DFT results

Calculations on gaseous Al(CH3CH(CH3)O)I2 with ωB97X-D3(BJ) yield a permanent dipole moment of 1.68 D.